Computed values

Crystal  Case  Method  Remark  Isotropic part of the ²⁹Si hyperfine tensor [MHz]  Anisotropic ²⁹Si hyperfine constant b (A∥ = a + 2b) [MHz]
Si  Os interstitial, charge 0, spin 1, about Td symmetry, nucleus: Si with 4 Si at 2.35 to 2.36 Å, 8.17 Å from the atom with the most spin, mean of 12 alike  DD-PBE0 on HSE06 geometries  the isotropic part lacks core polarization  -1.74  -0.20